First-principles data

crystal & space group & system & functional & specific surface energy [J/m^2] \\
\hline
CsMgI3 & P63/mmc & (10-10) surface, 7.0 Å film & DFT (r2SCAN) & 0.08 \\